DFT results

| Compound | Space group | Functional | Magnetic moment [μB/atom] |
|---|---|---|---|
| orthorhombic Ca₃ScTe₄ | Cmmm | r²SCAN+rVV10 | 0.03 |
| monoclinic Li₄PdNp₃S₈ | C2/m | DFT (r2SCAN) | 0.20 |
| monoclinic NaBa₄Pu₃O₁₂ | C2/m | r²SCAN+U | 0.15 |
| trigonal Ce₂H₂ICl₃ | P3m1 | r²SCAN+rVV10 | 0.25 |